We ran r2SCAN meta-GGA on Sc<sub>2</sub>Se<sub>3</sub> (scandium(III) selenide) in P3m1, no. 156 and found that its formation enthalpy is -1.93 eV per atom.

We ran r2SCAN, Reuss's bound at 300 K on Ni<sub>3</sub>InN in Pm-3m, no. 221 and found that its B<sub>R</sub> (300 K, r2SCAN) is 191 GPa.

When Ti4ON3 in R-3m is calculated with r2SCAN meta-GGA, the formation enthalpy is -2.13 eV per atom.

We ran r2SCAN+rVV10 on Zn<sub>2</sub>(TeO<sub>3</sub>)Cl<sub>2</sub> in Pccn, no. 56 and found that its formation enthalpy is -1.41 eV per atom.